Computed values

compound & symmetry & case & theory & result \\
\hline
Ti$_6$Si$_2$B(11$\bar{2}$0) & P$\bar{6}$2m & terminated by 2 Ti over Si$_2$B and, on the other side, terminated by Ti over 2 Ti & r2SCAN & mean specific surface energy 2.40 J/m²; average of the principal surface stresses (mean of both faces, tension positive) 2.0 N/m \\
CuHg2GaS4 & I-4 & interstitial H, in the growth that favours it most & r2SCAN with HSE06 band edges & E$_{form}$ at the VBM (q = +1) 0.48 eV; E$_{form}$ at the VBM (q = 0) 1.45 eV \\